{"compound": "α-cristobalite SiO2(101) with 4.9 single silanols per nm²", "system": "Cl atom (in Cl4W; bonded to W; Cl-W 2.29 Å; one of 2 alike) of the adsorbed product of the step O-H* + WCl5 → O-WCl4* + HCl, coverage 0.61 per nm²", "method": "HSE06 ΔSCF on r2SCAN+rVV10 geometries", "remark": "not checked against measurements; the product may have lower forms", "ΔBE(Cl 2p3/2) vs. Cl bonded to H in HCl(g) [eV]": -2.45}
{"compound": "hydroxylated m-HfO2(-111) with terminal and bridging OH coverages of 2.3 and 2.3 nm⁻²", "system": "Cl atom (in Cl3MoO; bonded to Mo, and to Hf of the surface; Cl-Mo 2.56 Å, Cl-surface Hf 2.62 Å) of the adsorbed product of the step O-H* + MoOCl4 → O-MoOCl3* + HCl, surface coverage 0.76 nm⁻²", "method": "PBEsol ΔSCF on r2SCAN+rVV10 geometries", "remark": "not checked against measurements; the product may have lower forms", "ΔBE(Cl 2p3/2) vs. Cl bonded to Mo in MoOCl4(g) [eV]": -2.25}
{"compound": "OH- and H-passivated Si(100)-2×1 (one of each per dimer, OH lining one side of the row and H the other)", "system": "Cl atom (in Cl2HSi; bonded to Si; one of 2 alike) of reacted SiHCl3 (split into Cl2H2OSi (with OH from the slab, with no bond to the surface) and Cl (on Si)), surface coverage 0.85 nm⁻²", "method": "HSE06 ΔSCF on r2SCAN+rVV10 geometries", "remark": "not checked against measurements; other products may be lower", "ΔBE(Cl 2p3/2) vs. Cl bonded to Si in SiHCl3(g) [eV]": -1.95}
{"compound": "bare Ir(111) surface", "system": "Cl atom (in ClP; bonded to P) of reacted PCl3 (split into ClP (on Ir) and 2 × Cl (on Ir)), surface coverage 0.98 nm⁻²", "method": "RPBE ΔSCF on r2SCAN+rVV10 geometries", "remark": "not checked against measurements; other products may be lower", "Cl 2p3/2 binding energy plus the adsorbate-free surface's work function minus the 2p3/2 binding energy of Cl bonded to P in gaseous PCl3 [eV]": -2.07}